First-principles data

ScCu4Hg in F-43m; r2SCAN (remark: not an altermagnet); current spin polarization along the optimal direction: 0.00 %; maximal altermagnetic spin-splitting energy: 0.00 eV; mean altermagnetic band splitting: 0.000 eV
Sr2CrSbO6 in C2/m; r²SCAN+U (remark: not an altermagnet); current spin polarization along the optimal direction: 0.00 %; maximal altermagnetic spin-splitting energy: 0.00 eV; mean altermagnetic band splitting: 0.000 eV
LaCo₉Si₄ in No. 140; r2SCAN (remark: not an altermagnet); current spin polarization along the optimal direction: 0.00 %; maximal altermagnetic spin-splitting energy: 0.00 eV; mean altermagnetic band splitting: 0.000 eV
SnVO₂ in No. 12; r2SCAN (remark: not an altermagnet); current spin polarization along the optimal direction: 0.00 %; maximal altermagnetic spin-splitting energy: 0.00 eV; mean altermagnetic band splitting: 0.000 eV
RbBaCoH6 in F-43m; r2SCAN (remark: not an altermagnet); current spin polarization along the optimal direction: 0.00 %; maximal altermagnetic spin-splitting energy: 0.00 eV; mean altermagnetic band splitting: 0.000 eV
Fe₂BiO in No. 11; r2SCAN (remark: not an altermagnet); current spin polarization along the optimal direction: 0.00 %; maximal altermagnetic spin-splitting energy: 0.00 eV; mean altermagnetic band splitting: 0.000 eV
V₃MoO₆ in No. 146; r²SCAN+U (remark: not an altermagnet); current spin polarization along the optimal direction: 0.00 %; maximal altermagnetic spin-splitting energy: 0.00 eV; mean altermagnetic band splitting: 0.000 eV
CoIr₅ in No. 65; r2SCAN (remark: not an altermagnet); current spin polarization along the optimal direction: 0.00 %; maximal altermagnetic spin-splitting energy: 0.00 eV; mean altermagnetic band splitting: 0.000 eV
Ca₂FePdO₆ in No. 14; r2SCAN (remark: not an altermagnet); current spin polarization along the optimal direction: 0.00 %; maximal altermagnetic spin-splitting energy: 0.00 eV; mean altermagnetic band splitting: 0.000 eV
SnV6O12 in P-1; r²SCAN+U (remark: not an altermagnet); current spin polarization along the optimal direction: 0.00 %; maximal altermagnetic spin-splitting energy: 0.00 eV; mean altermagnetic band splitting: 0.000 eV
Mn3Pd5 in Cmmm; r2SCAN (remark: not an altermagnet); current spin polarization along the optimal direction: 0.00 %; maximal altermagnetic spin-splitting energy: 0.00 eV; mean altermagnetic band splitting: 0.000 eV
Li₂CeMnO₄ in No. 119; r²SCAN+U (remark: not an altermagnet); current spin polarization along the optimal direction: 0.00 %; maximal altermagnetic spin-splitting energy: 0.00 eV; mean altermagnetic band splitting: 0.000 eV